formula; symmetry; theory; remark; result
Cu2CdSiSe4; Pmn21; DFT-PBEsol; -; calculated least direct gap 0.38 eV
1T-RhTe2; P-3m1; vdW-DF-cx; -; formation energy -0.38 eV/atom
SrSe3; P-42_1m; DFT-r2SCAN; -; net magnetic moment 0.00 μB/atom
Ga4Se3S; Cm; r2SCAN+rVV10; -; net magnetic moment 0.00 μB/atom
KZn2F6; P-31m; DFT-r2SCAN; the magnetic order is undecided; "largest atomic moment 0.17 μB; magnetisation 0.09 T; size of the spin polarisation at Fermi level 100 %; lead of parallel spins over the best other order 0.0 meV per magnetic atom"
Na2PtH2F8; C2/m; DFT-HSE06; -; calculated band gap 4.77 eV
Pd3Cu; I4/mmm; OFR2; -; "density 11.43 g/cm³; states at Fermi level 1.55 per eV per atom"
Hf4SiC2; Cmcm; DFT-r2SCAN; -; "shear modulus 116 GPa; Young's modulus 288 GPa"